Simulation summary

An O atom (bonded to 2 In and 1 Ga; 3.46 Å from the defect) at interstitial H (charge +1; as a hydroxyl; nearest metals In at 2.6 Å, In at 2.6 Å, In at 3.0 Å, Ga at 3.0 Å and Zn at 3.3 Å) in low-density amorphous InGaZnO4 (4.75 g/cm³) was studied in HSE06 on r2SCAN geometries (remark: such values missed their lab check; a learned potential made the glass), where its ¹⁷O quadrupolar coupling constant C_Q equals 6.05 MHz.